Calculated properties

## restructured form of adsorbate-free C54-TiSi₂(001) after adsorbing 11.5 S per nm², reaction H2S(g) → S(surface) + H2(g), 1.57 nm² surface cell
rev-vdW-DF2//r2SCAN+rVV10 results
remark: not checked against measurements; a rebuilt layer, which a real surface needn't reach
mean energy of reaction for building up this coverage from zero: -1.38 eV

## C(100)-(2×1):H diamond, one H per dimer atom, loaded with 4.0 adsorbed HCl per nm², reaction HCl(g) → HCl(surface, split or whole), 1.01 nm² surface cell
HSE06//r2SCAN+rVV10 results
remark: r2SCAN+rVV10 missed its lab check on metals; a rebuilt layer, which a real surface needn't reach
mean energy of reaction for building up this coverage from zero: 0.24 eV
mean differential reaction energy over the coverage step from 3.0 per nm² to this coverage: -0.11 eV

## Rh(100) + 7.0 I/nm² (adsorbed on the bare surface), reaction HI(g) → I(surface) + 1/2 H2(g), 1.15 nm² surface cell
rev-vdW-DF2//r2SCAN+rVV10 results
remark: r2SCAN+rVV10 missed its lab check; r2SCAN+rVV10's magnetism here may be an artefact
mean energy of reaction for building up this coverage from zero: -2.07 eV

## bare ZrN(100) following chlorine adsorption, 19.1 × 10¹⁴ cm⁻² Cl added, reaction HCl(g) → Cl(surface) + 1/2 H2(g), 0.84 nm² surface cell
RPBE//r2SCAN+rVV10 results
remark: not checked against measurements; a rebuilt layer, which a real surface needn't reach; its electronic state is in doubt; the slab may be too thin
mean energy of reaction for building up this coverage from zero: -0.84 eV

## rearranged form of amorphous Si₃N₄ with F and NH, after replacing 2.6 N per nm² by 3 F each, reaction N(surface) + 3 HF(g) → 3 F(surface) + NH3(g), 1.16 nm² surface cell
HSE06//r2SCAN+rVV10 results
remark: not checked against measurements; a rebuilt layer, which a real surface needn't reach; its edge-sharing tetrahedra may be unusually reactive; one patch of a glass that a learned potential made
mean differential reaction energy over the coverage step from 1.7 per nm² to this coverage: -2.61 eV

## initially clean GaN(101̄0) with 1.0 nm⁻² of N replaced, each by 3 Br, reaction N(surface) + 3 HBr(g) → 3 Br(surface) + NH3(g), 0.99 nm² surface cell
HSE06//r2SCAN+rVV10 results
remark: not checked against measurements
mean energy of reaction for building up this coverage from zero: -4.26 eV

## W(110) precovered with 0.5 ML O in threefold hollow sites (2×1), with 7.1 F/nm² then adsorbed, reaction HF(g) → F(surface) + 1/2 H2(g), 1.13 nm² surface cell
r2SCAN+rVV10 results
remark: this method missed its lab check; a rebuilt layer, which a real surface needn't reach
mean energy of reaction for building up this coverage from zero: -1.13 eV

## Si(111)-(2×2) adatom/rest-atom model + 5.9 HBr/nm² (adsorbed on the bare surface), reaction HBr(g) → HBr(surface, split or whole), 1.53 nm² surface cell
RPBE//r2SCAN+rVV10 results
remark: r2SCAN+rVV10 missed its lab check on metals; a rebuilt layer, which a real surface needn't reach
mean energy of reaction for building up this coverage from zero: -1.68 eV
mean differential reaction energy over the coverage step from 3.9 per nm² to this coverage: -0.70 eV

## clean hexagonal La₂O₃(0001) surface after substitution of 0.8 O nm⁻² by 2 Cl each, reaction O(surface) + Cl2(g) → 2 Cl(surface) + 1/2 O2(g), 1.20 nm² surface cell
RPBE//r2SCAN+rVV10 results
remark: not checked against measurements
mean energy of reaction for building up this coverage from zero: -1.21 eV

## α-Al₂O₃(11̄02) (initially bare) at a coverage of 0.8 HBr/nm², reaction HBr(g) → HBr(surface, split or whole), 1.22 nm² surface cell
r2SCAN+rVV10 results
remark: not checked against measurements
mean energy of reaction for building up this coverage from zero: -2.05 eV

## 4H-SiC(000-1), with one H on each top C atom, after replacing 12.2 H per nm² by Br, reaction H(surface) + 1/2 Br2(g) → Br(surface) + 1/2 H2(g), 0.98 nm² cell
RPBE//r2SCAN+rVV10 results
remark: r2SCAN+rVV10 missed its lab check on metals; a rebuilt layer, which a real surface needn't reach; on the hexagonally stacked one of this polytype's two terraces
mean energy of reaction for building up this coverage from zero: 1.37 eV

## initially bare bixbyite Y2O3(111), after adsorbing 0.5 HBr per nm², reaction HBr(g) → HBr(surface, split or whole), 1.94 nm² cell
r2SCAN+rVV10 results
remark: not checked against measurements
mean energy of reaction for building up this coverage from zero: -3.66 eV

## Ir(100) + 3.4 Br/nm² (adsorbed on the bare surface), reaction HBr(g) → Br(surface) + 1/2 H2(g), 1.18 nm² surface cell
r2SCAN+rVV10 results
remark: this method missed its lab check
mean energy of reaction for building up this coverage from zero: -1.77 eV

## I adsorbed on clean Ge(100)-p(2×2) with tilted dimers, 7.8 atoms/nm², reaction 1/2 I2(g) → I(surface), 1.28 nm² surface cell
r2SCAN+rVV10 results
remark: this method missed its lab check on metals; a rebuilt layer, which a real surface needn't reach
mean energy of reaction for building up this coverage from zero: -1.29 eV
mean differential reaction energy over the coverage step from 6.2 per nm² to this coverage: -0.04 eV

## initially bare cubic TaN(100), after adsorbing 2.6 F per nm², reaction 1/2 F2(g) → F(surface), 0.77 nm² cell
rev-vdW-DF2//r2SCAN+rVV10 results
remark: not checked against measurements; the starting surface has a lower form
mean energy of reaction for building up this coverage from zero: -4.58 eV
mean differential reaction energy over the coverage step from 1.3 per nm² to this coverage: -4.56 eV

## Mo(211) + 16.5 N/nm² (adsorbed on the bare surface), reaction NH3(g) → N(surface) + 3/2 H2(g), 0.97 nm² surface cell
rev-vdW-DF2//r2SCAN+rVV10 results
remark: r2SCAN+rVV10 missed its lab check; a rebuilt layer, which a real surface needn't reach; its electronic state is in doubt; r2SCAN+rVV10's magnetism here may be an artefact
mean energy of reaction for building up this coverage from zero: -0.45 eV

## initially bare Cu₂O(111) surface at HCl coverage of 4.8 nm⁻², reaction HCl(g) → HCl(surface, split or whole), 1.24 nm² surface cell
RPBE//r2SCAN+rVV10 results
remark: not checked against measurements; a rebuilt layer, which a real surface needn't reach
mean energy of reaction for building up this coverage from zero: -1.24 eV
mean differential reaction energy over the coverage step from 2.4 per nm² to this coverage: -1.01 eV

## initially bare rutile SnO2(110), after adsorbing 6.2 H per nm², reaction 1/2 H2(g) → H(surface), 1.29 nm² cell
HSE06//r2SCAN+rVV10 results
remark: not checked against measurements; a rebuilt layer, which a real surface needn't reach; electrons probably enter the slab's conduction band, so it's sensitive to the cell and method; sensitive to the slab's thickness
mean energy of reaction for building up this coverage from zero: -0.71 eV
mean differential reaction energy over the coverage step from 4.7 per nm² to this coverage: -0.34 eV

## initially bare CoSi2(111), ending in a Si-Co-Si trilayer, after adsorbing 3.6 I per nm², reaction I(g) → I(surface), 1.10 nm² cell
r2SCAN+rVV10 results
remark: not checked against measurements
mean energy of reaction for building up this coverage from zero: -2.71 eV

## pristine p(2×2)-reconstructed Si₀.₅Ge₀.₅(100) slab with tilted dimers after H adsorption at 1.6 per nm², reaction 1/2 H2(g) → H(surface), 1.23 nm² surface cell
r2SCAN+rVV10 results
remark: this method missed its lab check on metals; one random arrangement of the alloy
mean energy of reaction for building up this coverage from zero: -0.80 eV

## Au(100) + 17.8 S/nm² (adsorbed on the bare surface), reaction S(g) → S(surface), 1.34 nm² surface cell
rev-vdW-DF2//r2SCAN+rVV10 results
remark: r2SCAN+rVV10 missed its lab check; a rebuilt layer, which a real surface needn't reach
mean energy of reaction for building up this coverage from zero: -3.31 eV

## Ag(100) + 6.0 F/nm² (adsorbed on the bare surface), reaction 1/2 F2(g) → F(surface), 1.33 nm² surface cell
RPBE//r2SCAN+rVV10 results
remark: r2SCAN+rVV10 missed its lab check
mean energy of reaction for building up this coverage from zero: -2.28 eV
mean differential reaction energy over the coverage step from 3.0 per nm² to this coverage: -2.22 eV

## Nb(110) + 26.1 O/nm² (adsorbed on the bare surface), reaction O(g) → O(surface), 0.92 nm² surface cell
rev-vdW-DF2//r2SCAN+rVV10 results
remark: r2SCAN+rVV10 missed its lab check; a rebuilt layer, which a real surface needn't reach
mean energy of reaction for building up this coverage from zero: -7.51 eV

## hydroxylated (111) surface of MgO bearing 13.1 bridging OH groups per nm², following uptake of 4.4 HCl molecules per nm², reaction HCl(g) → HCl(surface, split or whole), 0.92 nm² surface cell
rev-vdW-DF2//r2SCAN+rVV10 results
remark: not checked against measurements; a rebuilt layer, which a real surface needn't reach
mean energy of reaction for building up this coverage from zero: -0.78 eV
mean differential reaction energy over the coverage step from 2.2 per nm² to this coverage: -0.71 eV

## initially bare rutile GeO2(110), after replacing 8.4 O per nm² by S, reaction O(surface) + H2S(g) → S(surface) + H2O(g), 1.07 nm² surface cell
r2SCAN+rVV10 results
remark: not checked against measurements; a rebuilt layer, which a real surface needn't reach; sensitive to the slab's thickness
mean energy of reaction for building up this coverage from zero: 0.17 eV
mean differential reaction energy over the coverage step from 5.6 per nm² to this coverage: 0.36 eV

## tetragonal SrTiO₃(001), SrO-ended, hydroxylated and restructured, bearing OH bridged between two Sr as well as lattice OH, with 5.0 OH nm⁻² replaced by F, reaction OH(surface) + 1/2 F2(g) → F(surface) + 1/2 O2(g) + 1/2 H2(g), 1.21 nm² surface cell
HSE06//r2SCAN+rVV10 results
remark: not checked against measurements
mean energy of reaction for building up this coverage from zero: -0.98 eV

## initially uncovered monoclinic-phase HfO₂ (1̄11) facet following adsorption of 10.7 HBr per square nanometre, reaction HBr(g) → HBr(surface, split or whole), 1.31 nm² surface cell
r2SCAN+rVV10 results
remark: not checked against measurements; a rebuilt layer, which a real surface needn't reach
mean differential reaction energy over the coverage step from 6.9 per nm² to this coverage: -0.29 eV

## AlN(101̄0):OH,H (one OH per top Al, one H per top N) with 1.1 OH nm⁻² → Br, reaction OH(surface) + 1/2 Br2(g) → Br(surface) + 1/2 O2(g) + 1/2 H2(g), 0.93 nm² surface cell
r2SCAN+rVV10 results
remark: not checked against measurements; the starting surface has a lower form
mean energy of reaction for building up this coverage from zero: 1.78 eV

## initially bare InP(110), after adsorbing 1.4 I per nm², reaction HI(g) → I(surface) + 1/2 H2(g), 1.47 nm² cell
r2SCAN+rVV10 results
remark: this method missed its lab check on metals
mean energy of reaction for building up this coverage from zero: -1.15 eV

## initially bare α-MoO3(010), after replacing 7.0 O per nm² by S, reaction O(surface) + 1/2 S2(g) → S(surface) + 1/2 O2(g), 1.29 nm² surface cell
r2SCAN+rVV10 results
remark: not checked against measurements; the slab may be too thin
mean energy of reaction for building up this coverage from zero: 1.54 eV

## NiSi(010) (Pnma, b < a and b < c) with 10.6 S atoms per nm² adsorbed on the clean surface, reaction H2S(g) → S(surface) + H2(g), 1.13 nm² surface cell
r2SCAN+rVV10 results
remark: not checked against measurements; a rebuilt layer, which a real surface needn't reach; the starting surface has a lower form
mean energy of reaction for building up this coverage from zero: -1.22 eV

## initially clean NbN(100) with 7.7 nm⁻² of N replaced, each by 3 F, reaction N(surface) + 3/2 F2(g) → 3 F(surface) + 1/2 N2(g), 0.78 nm² surface cell
r2SCAN+rVV10 results
remark: not checked against measurements; a rebuilt layer, which a real surface needn't reach; r2SCAN+rVV10's magnetism here may be an artefact; the slab may be too thin
mean energy of reaction for building up this coverage from zero: -10.71 eV